Simulation summary

r2SCAN+rVV10 predicts that triclinic Li3Sb17S27 (001) [P1] has a γ_surf of 0.3 J m⁻². r²SCAN predicts that monoclinic Dy2Rh3Si5 [C2/c] has a D_calc of 7.94 g/cm3, an energy relative to competing phases of -30 meV atom⁻¹ and a total DOS at the Fermi energy of 0.37 per eV per atom. r2SCAN+rVV10 predicts that monoclinic Y8C3O2 (310) [C2/m] has a γ_surf of 1.3 J m⁻². r²SCAN predicts that cubic TaNb3 (331) [Fm-3m] has a γ_surf of 2.5 J m⁻². HSE predicts that triclinic La7Ta8SbO8N16 [P1] has a magnetic moment of 0.0 μB per atom. r²SCAN predicts that hexagonal ThMg15 [P-6m2] has a K_0 of 40 GPa. r²SCAN gives triclinic Sr3AgZr4(AsO4)8 (3-21) [P1] (remark: perhaps lowered by a distortion) a γ_surf of 0.7 J m⁻². r²SCAN gives Co8Pt [I4/mmm] a cell volume per atom of 11 A^3/atom. r2SCAN+D4 gives monoclinic VTe2I2 [C2/m] an exfoliation energy of 12.2 meV Å⁻². r²SCAN predicts that trigonal CuMn2F9 [P-3m1] has a cell volume per atom of 14 A^3/atom. r²SCAN gives orthorhombic Ti3CAs [Cmcm] a calculated E_gap of 0.0 eV. r2SCAN+rVV10 gives maslovite (BiPtTe) a modulus of rigidity (G) of 38 GPa and a Young's modulus of 102 GPa. r²SCAN gives orthorhombic DyMnOs [Imma] (remark: 4f moments left out) a maximum local moment m_max of 3.51 μB, a μ_0M_s of 0.00 T, a magnitude of the spin polarization at the Fermi level of 0.00 % and an energy of the lowest non-ferromagnetic order relative to the ferromagnetic state of -81 meV per magnetic atom. r²SCAN predicts that hexagonal Ca3SbBO3 [P63/mmc] (remark: without LO-TO splitting) has a highest-frequency Γ mode without LO–TO splitting of 1274 cm^-1. r2SCAN+rVV10 gives monoclinic LiGe2As3 (010) [Cc] a γ_surf of 0.8 J m⁻². band alignment in G0W0 (on r2SCAN's bands) gives orthorhombic Bi2GeO5 (310) [Cmc21] a quasiparticle ionisation energy (IE) from G_0W_0 of 7.75 eV, an EA (G0W0) of 3.65 eV, a one-shot GW hole barrier ΔE_v from GaAs for the most stable surface of 2.01 eV, a G0W0 limiting barrier height from GaAs of 0.51 eV and a G₀W₀ CBO vs. GaAs at the lowest-energy facet of 0.51 eV.